Sr5SeS4 (C2/m) was studied in r2SCAN+rVV10, where its CBM effective mass equals 0.41 mₑ.

Within r2SCAN, neodymium tantalate (C2/c, no. 15) is found to have an elastic stiffness constant C$_{46}$ of -2.7 GPa.

ScFe$_3$Ge$_2$ (P6/mmm, no. 191) was studied in r2SCAN, where its D(E$_F$) equals 0.21 per eV per atom.

Within r2SCAN, LaNbGa (P4/nmm) is found to have an elastic stiffness constant C$_{11}$ of 88.4 GPa, an elastic stiffness constant C$_{12}$ of 76.2 GPa, an elastic stiffness constant C$_{13}$ of 23.8 GPa, an elastic stiffness constant C$_{33}$ of 53.4 GPa, an elastic stiffness constant C$_{44}$ of 20.4 GPa and an elastic stiffness constant C$_{66}$ of 53.1 GPa.

trirutile magnesium tantalate was studied in r2SCAN, where its electron mass m* in the basal (ab) plane equals 3.4 mₑ and its m$_e$*[001] equals 0.95 mₑ.

Within r2SCAN, Li$_4$CuAuSb$_2$ (P$\bar{4}$m2, no. 115) is found to have an E$_f$ of -0.53 eV atom⁻¹.

Within r2SCAN+rVV10, CmSb$_3$S$_6$ (P2$_1$/m, no. 11) is found to have a magnitude of the Cm spin magnetic moment with spin-orbit coupling of 6.55 μ_B.

Na$_9$AcSi$_4$S$_{12}$ (C2, no. 5) was studied in r2SCAN, where its calculated band gap in the presence of spin-orbit coupling equals 3.16 eV.